Task: estimate the r2SCAN+rVV10 result for an unsupported (011) nanosheet comprising 8 cationic layers of m-HfO2 (P21/c) (with 1 adsorbed HCl per face in a 37 Å² surface unit cell) (remark: not checked against measurements; sensitive to the arrangement of H).
Answer: unsigned vacuum potential jump ΔV_vac between opposite faces 0.00 eV and ionisation energy change ΔIE from the bare film (bulk band-edge reference, two-face average) 1.62 eV

Task: estimate the RPBE + dilute-defect thermodynamics result for OsSi (Pm-3m) (0.2 at.% excess Os) (remark: the same calculation in r2SCAN missed its lab check on diffusion in compounds).
Answer: effective diffusion activation energy at 300 °C, Os-site vacancy mechanism, E_f + Em 6.10 eV, effective diffusion activation energy at 300 °C, Si-site vacancy mechanism, E_f + Em 1.88 eV, effective activation energy for diffusion via the Si antisite-vacancy pair at 300 °C (formation + migration) 9.00 eV and apparent activation energy for interstitial-mediated diffusion at 300 °C, Si interstitial, formation plus migration 7.07 eV

Task: estimate the transition-state theory on rev-vdW-DF2//r2SCAN+rVV10 result for MoCl5 adsorbed on a full inhibitor layer of butanal (bound by butanal → C4H7O* + ½ H2; 5.9 per nm²), less one molecule per cell, on Mo(110) (clean surface) (1.54 nm² periodic slab model) (remark: not checked against measurements; each molecule is taken to wait as the bound ion; the adsorbed precursor is ionized, so this holds only at about one per cell; with estimated vibrations).
Answer: Arrhenius E_des for intact molecular desorption at 400 °C 1.25 eV, base-10 logarithm of the rate constant for desorption of the intact molecule in s⁻¹ at 250 °C 4.7, base-10 logarithm of the rate constant for desorption of the intact molecule in s⁻¹ at 400 °C 7.5 and base-10 logarithm of the rate constant for desorption of the intact molecule in s⁻¹ at 550 °C 9.1

Task: estimate the PBEsol on r2SCAN geometries result for the coherent twin boundary with (112) as the twin plane in V (Im-3m, No. 229) (with in-plane displacement from the ideal configuration, normal strain ε⊥ = +3%, including work against constant σ⊥) (remark: not checked against measurements).
Answer: planar fault energy 244 mJ/m²

Q: What does rev-vdW-DF2 give for the transition state for diffusion of H into the Pt(111) surface (2.1 H atoms/nm², between its most stable site up to 2.15 Å deep and that 2.15 to 4.3 Å deep)?
A: The Δr_max (host atoms) is 0.12 Å and the deformation energy E_def of the host lattice is 0.28 eV.

Task: estimate the harmonic transition-state theory on optB88-vdW//rev-vdW-DF2 result for WO2I_ads → WOI_ads + O_ads on silicon-terminated tetragonal WSi2(112) (remark: the same calculation in rev-vdW-DF2 missed its lab check on barriers; the surface itself rearranges; the saddle has no imaginary mode on a rigid slab).
Answer: log10 of the reverse reaction rate per site in s⁻¹ at unit coverages and 300 °C 3.2

Q: What does HSE06 (relaxed in HSE06) give for vacant O site in amorphous In–Ga–Zn oxide (In:Ga:Zn = 1:1:2) (mean of the values at the individual sites) (remark: a learned potential made the glass; not checked against measurements; the RPA puts such levels lower in energy; some of its traps are shallow in r2SCAN, and may ionise in a larger cell)?
A: The (+2/0) CTL below the CBM is 0.08 eV, the EC − ε(+2/0) after any downhill hop in each charge state is 0.00 eV and the Ec − Et(+2/0), both charges kept at one site is 0.16 eV.

Task: estimate the rev-vdW-DF2 result for an ordered monolayer of the phosphonic acid C12H24F3O3P (R-PO(OH)2 → RPO3H* + H*, R = 12,12,12-trifluorododecyl, H* on a surface anion) on bare monoclinic WO3(001) (3.69 molecules per nm², 2 per cell) (remark: not checked against measurements; protons moved, so the layer isn't quite the equation's product).
Answer: ΔE_rxn per molecule (vs uncoated surface + gas, negative if favourable) -2.88 eV and area-normalized reaction energy with respect to the uncoated substrate and the vapor (negative values favorable) -10.6 eV/nm²

Task: estimate the r2SCAN on HSE06 geometries result for the complex formed by B replacing Si and C replacing O in quartz (SiO2) (P3221, No. 154) (charge 0, spin 1/2, about C1 symmetry, nucleus: O with 1 B at 1.36 Å and 1 Si at 1.62 Å, 2.55 Å from the atom with the most spin) (remark: in a test radical the isotropic part was over 25% off the all-electron value).
Answer: ¹⁷O hyperfine coupling (Axx + Ayy + Azz)/3 -8.79 MHz and ¹⁷O axial hyperfine parameter b with A∥ = a + 2b -3.79 MHz

Task: estimate the r2SCAN result for a Ga atom (bonded to 4 O; 2.88 Å from the defect) at an O vacancy holding two H (charge +2; as one H on metal and a hydroxyl; the missing O was bonded to 3 In; nearest metals In at 2.1 Å, In at 2.5 Å, Zn at 2.8 Å, In at 2.9 Å and Zn at 3.4 Å) in amorphous indium gallium zinc oxide with an atomic ratio of In:Ga:Zn = 4:2:3 (remark: such values missed their lab check; a learned potential made the glass; the sign means little, as η is near 1).
Answer: C_Q(⁷¹Ga) -20.4 MHz and EFG asymmetry parameter η 0.96

Task: estimate the ωB97M-V/C-PCM//B3LYP-D4 result for Si–Si bond breaking by HCl attack on Si(SiH3)(OH)2-SiH3 in water (cluster model for Si) (1 M pre-complexed etchant, +3 explicit H2O, direct reaction, no adduct formed) (remark: this method missed its lab check).
Answer: Gibbs free energy of activation ΔG‡ at 25 °C for the greatest climb from the reactants or any previously reached minimum 112.9 kJ/mol and log10 of the per-bond transition state theory rate in s⁻¹ at 25 °C with 1 M preformed etchant complex -7.0

Task: estimate the HSE06 result for Ca replacing In in bixbyite In2O3 (Ia-3, No. 206) (charge +1, spin 1, on the In site with 6 O at a mean 2.18 Å, about Ci symmetry, nucleus: O with 4 In at 2.12 to 2.25 Å, 2.73 Å from the atom with the most spin, mean of 2 alike) (remark: a lower, rearranged state exists).
Answer: ¹⁷O principal hyperfine coupling constant (smallest in magnitude) 3.78 MHz, ¹⁷O HFC principal value Aii (second largest in magnitude) 4.04 MHz, largest-magnitude principal value of the ¹⁷O hyperfine tensor -18.2 MHz and core spin-polarisation contribution to A_iso(¹⁷O) 6.35 MHz

Task: estimate the r2SCAN result for Ru interstitial migration in C1 Nb1 (Fm-3m, No. 225).
Answer: QTAIM (Bader) net atomic charge of Ru at the saddle point -0.04 e, transition-state ruthenium magnetic moment 0.0 Bohr magnetons, relaxation volume at the saddle point 22.7 Å^3, closest Ru-C contact in the saddle-point configuration 1.93 Å and closest Ru-Nb contact in the saddle-point configuration 2.10 Å

Q: What does rev-vdW-DF2 give for SiCl2N(CH3)2 adsorbed on Si-terminated TaSi2(10-12) (remark: this method missed its lab check)?
A: The ΔE_form against gas-phase CH4, NH3, SiH4, HCl and H2 is -1.90 eV.

Q: What does r2SCAN+rVV10 give for the band of the Si-O stretch of O bonded to two Al and Si (mixed with the skeletal bend at Si bonded to three C and O; one mode per cell) at the reacting site after the step O-H* + SiMe3Cl → O-SiMe3* + HCl on hydroxyl-covered (0001) face of alpha-Al2O3 with 15.3 bridged OH groups/nm² (slab model with a cell area of 1.4 nm²) (remark: such values missed their lab check in r2SCAN+rVV10; the product may have lower forms)?
A: The band position (harmonic approximation) is 918 cm⁻¹ and the ν̃_harm with H replaced by ²H is 885 cm⁻¹.

Task: estimate the ωB97X-D3(BJ) result for gaseous HfCp2F (name: bis(cyclopentadienyl)fluorohafnium).
Answer: minimum Hf–C distance between central atom and ligand 2.457 Å, center-to-ligand d_max(Hf–C) 2.504 Å, distance between the hafnium and fluorine atoms 1.953 Å, Cp–Hf–Cp bond angle 135 ° and ∠Cp–Hf–F 113 °

Q: What does r2SCAN+rVV10 with PBEsol's Born charges and ε∞ give for rutile-phase TiO2 with 1 substitutional Si on the Ti sublattice per 8-formula-unit supercell (commensurately strained (110) film on IrO2, single Cm domain at 0 K, indexed on the ideal rutile cell with a ≤ b, fixed-strain boundary conditions) (remark: this method missed its lab check; for one orientation of the dopants; the cell is polar, so this may be a frozen ferroelectric's response; undoped rutile TiO2 comes out much too soft)?
A: The out-of-plane differential permittivity averaged over fields from −1 to +1 MV/cm is 61.8, the induced OOP polarization at 1 MV/cm (dielectrically stiffer sense) is 5.36 μC/cm2 and the ESD (1 MV/cm, field normal to film, stiffer sense) is 2.65 J/cm³.

Task: estimate the r2SCAN+rVV10//rev-vdW-DF2 result for H2O on O-precovered Ru(10-15) (8.9 O/nm²) (periodic surface cell of 1.35 square nanometres) (remark: the same calculation in rev-vdW-DF2 missed its lab check on clean surfaces; the layer rearranges into a higher form than its reference, and a lower one may exist; the search may have missed a lower arrangement of the layer).
Answer: binding energy to the surface (negative if bound) -1.08 eV and weakening of adsorption relative to the clean surface (positive if weaker) -0.08 eV

Task: estimate the r2SCAN result for an In atom (bonded to 5 O; 3.78 Å from the defect) at an O vacancy holding one H (charge +1; as H on metal; the missing O was bonded to 2 In and 2 Zn; nearest metals In at 2.1 Å, Zn at 2.2 Å, In at 2.5 Å, Zn at 2.7 Å and Zn at 2.7 Å) in indium zinc oxide (amorphous, 1 In per 3 Zn) (remark: not checked against measurements; a learned potential made the glass; without the cell's charged background, about 0.2 eV higher per unit of positive charge; with the core hole its sign may differ).
Answer: In 1s binding energy shift in the initial-state approximation, relative to the In mean in the pristine film 0.22 eV and change in the atom's initial-state In 1s binding energy on introducing the defect 0.02 eV

Task: estimate the HSE06 result for In-doped wurtzite Ga0.75Sc0.25N with In on 4.17% of cation sites (no applied stress, one SQS realization with cell contents Ga34Sc12In2N48) (remark: the same calculation in r2SCAN+rVV10 missed its lab check).
Answer: ordinary component of the high-frequency dielectric tensor, E ⊥ c 5.35 and high-frequency dielectric constant parallel to the c axis 5.49

Task: estimate the r2SCAN (VASP) result for Tl occupying the Si lattice site at a (4,4)-type quadruple Shockley fault lying in the (0001) plane of C1 Si1 (P63mc, No. 186) (4H polytype, Zhdanov notation read towards the Si face, charge state -1) (remark: not checked against measurements; uncertain by about 0.01 eV from the potential step across the fault).
Answer: segregation energy (on the site nearest the fault plane, negative if bound, from the bulk's hexagonal site, from the side of the polar fault on which the guest's energy is lower) 0.118 eV

Task: estimate the scalar-relativistic ωB97M-V result for a free pair of neutral ruthenium and lutetium atoms (lowest-energy state found, with respect to the isolated atoms) (remark: not checked against measurements).
Answer: pair interaction energy at an interatomic distance of 0.35 Å 10418.1 eV, pair interaction energy at an interatomic distance of 0.4 Å 7118.4 eV, pair interaction energy at an interatomic distance of 0.45 Å 4972.9 eV, pair interaction energy at an interatomic distance of 0.5 Å 3483.7 eV, pair interaction energy at an interatomic distance of 0.6 Å 1825.1 eV and pair interaction energy at an interatomic distance of 0.7 Å 1029.8 eV

Q: What does harmonic transition-state theory on optB88-vdW//rev-vdW-DF2 give for decomposition of adsorbed CH3CH(CH3)NC(CH3)NC(CH)CH3 to adsorbed CH3CH(CH3)NC(CH3)N and adsorbed CH3CCH on Co/Si-terminated CoSi(100) (remark: the same calculation in rev-vdW-DF2 missed its lab check on barriers)?
A: The decadic logarithm of the forward rate coefficient in s⁻¹ at 200 °C is 9.1, the decadic logarithm of the forward rate coefficient in s⁻¹ at 300 °C is 9.9, the decadic logarithm of the forward rate coefficient in s⁻¹ at 400 °C is 10.5 and the log10 of the reverse reaction rate per site in s⁻¹ at unit coverages and 300 °C is 7.4.

Q: What does HSE06 (partly with r2SCAN force constants) + T-matrix and Boltzmann transport give for Y replacing Ga in β-Ga2O3 (C2/m, No. 12) (octahedral Ga site, neutral charge state, defect concentration 1 × 10²⁰ cm⁻³, directionally averaged) (remark: the same calculation in r2SCAN missed its lab check; probably a little high, from the phonon mesh)?
A: The lattice thermal conductivity reduction at 300 K is 14 % and the thermal resistivity increment ΔW (300 K) is 10 m K/kW.

Task: estimate the r2SCAN result for an interstitial N2 molecule in amorphous In-Ga-Zn oxide (In:Ga:Zn = 5:1:3) (at a site beside a void where it rests at charge 0 as an N2 molecule, with N bonded to Zn at 2.24 Å, and N bonded to no metal, Fermi level at the conduction band minimum, against N2 gas) (remark: a learned potential made the glass; not checked against measurements; without dispersion; one site in one model).
Answer: energy required to form the defect in charge state 0 1.42 eV

Q: What does DD-PBE0 on HSE06 geometries give for the complex formed by a vacancy on the As sublattice and a H interstitial in zinc-blende GaAs (F-43m, No. 216) (charge +1, spin 1/2, about Cs symmetry, nucleus: As with 4 Ga at 2.45 Å, 6.22 Å from the atom with the most spin) (remark: this charge is never the stable one)?
A: The spin density integrated over the atom's Voronoi cell is 0.017 electrons.

Q: What does CCSD(T)//ωB97X-D3(BJ) give for gas-phase NH3 activation by CuCl through oxidative addition to yield CuH(NH2)Cl (remark: the same calculation in ωB97M-V missed its lab check on transition metals' reaction enthalpies; a large T1 diagnostic; a species has a lower, rearranged form; a species is a high-lying triplet, not what would really form)?
A: The H(products) − H(reactants) at 298 K is 206.8 kJ/mol.

Q: What does r2SCAN on r2SCAN+rVV10 geometries give for one Ar atom in a-Si3N4 (in one cell's bottleneck window, ringed by 6 silicon and 6 nitrogen atoms, centered 1.3 Å from the nearest atom of the unperturbed matrix, closest approach 2.24 Å between argon and silicon) (remark: not checked against measurements; a learned potential made the glass; bonds of the glass change; a lower path may be missing)?
A: The activation energy of permeability (peak of the lowest-barrier path across the glass, gas-phase reference) is 8.66 eV and the activation energy for diffusion, from the most stable site to the top of the easiest path through the glass is 5.96 eV.

Task: estimate the r2SCAN+rVV10 result for Re on Hf's site in free-standing monolayer 1T-HfS2 (remark: a lower bound, as the guest's own compounds aren't counted; not checked against measurements).
Answer: formation energy of the neutral defect (Hf-rich, Re from hcp Re) 4.88 eV and formation energy of the neutral defect (S-rich, Re from hcp Re) -0.33 eV

Q: What does r2SCAN give for vacancy-mediated Al diffusion in B2 Ti1 (P6/mmm, No. 191) (on the Ti sublattice, in a pair with one Ti vacancy)?
A: The net atomic charge of Al from Bader analysis, lowest-energy state is 2.43 e, the μ(Al) in the lowest-energy state is 0.0 Bohr magnetons, the ground-state relaxation volume is -2.5 Å^3, the shortest Al-B distance in the lowest-energy state is 2.32 Å and the shortest Al-Ti distance in the lowest-energy state is 3.02 Å.

Task: estimate the B2GP-PLYP-D3(BJ)//ωB97X-D3(BJ) result for the gas-phase dissociative ionization e⁻ + CHF2CH2 → C2H3F + F⁺ + 2 e⁻ (parent molecule: 2,2-difluoroethyl radical) (remark: not checked against measurements).
Answer: thermochemical threshold at 0 K 19.62 eV

Task: estimate the r2SCAN-D4//ωB97X-D3(BJ) result for electron-impact dissociative attachment of HCO gas forming CH and O⁻ (remark: not checked against measurements).
Answer: thermochemical threshold at 0 K 7.03 eV